DFT results

| compound | system | functional | remark | areal density of contacts from the film's Zn to the electrode's Si [per nm²] | shortest length of contacts from the film's Zn to the electrode's Si [Å] | mean length of contacts from the film's Zn to the electrode's Si [Å] | areal density of contacts from the film's Zn to the electrode's Mo [per nm²] | shortest length of contacts from the film's Zn to the electrode's Mo [Å] | mean length of contacts from the film's Zn to the electrode's Mo [Å] |
|---|---|---|---|---|---|---|---|---|---|
| MoSi2(110)/w-ZnO(0001)/MoSi2(110) heterostructure under short-circuit boundary conditions | 8 cation planes thick, tetragonal MoSi2 strained to fit the film, abrupt single-domain model, at the interface that the polarization points toward | r2SCAN+rVV10 | not checked against measurements; the electrode is strained by up to 5.6% | 9.5 | 2.60 | 2.70 | 11.1 | 2.69 | 2.96 |